Simulation summary

Calculations on a single Cu adatom on 2 ML pseudomorphic Rh/Cu(111) with transition-state theory on r2SCAN+rVV10 (remark: not checked against measurements; a lower route may have been missed; the adatom is partly embedded, or the surface buckles under it; probably depends on the cell's size; the slab's magnetism may be an artefact; the added element's arrangement is assumed; the prefactor is assumed, and may be tenfold off) yield a rate per path of hopping in the easiest direction (25 °C) of 1.6e+08 s⁻¹, a rate per path of hopping in the easiest direction (100 °C) of 1.6e+09 s⁻¹, a rate per path of hopping in the easiest direction (250 °C) of 2.6e+10 s⁻¹ and a rate per path of hopping in the easiest direction (400 °C) of 1.3e+11 s⁻¹.